DFT results

compound & space group & system & functional & formation energy [eV] \\
\hline
Hf1 Nb1 O8 Zr2 & #42 & neutral interstitial hydrogen, relative to the pure elements, supercell of 24 atoms & PET-MAD-S 1.6 (machine-learned potential) & 0.4 \\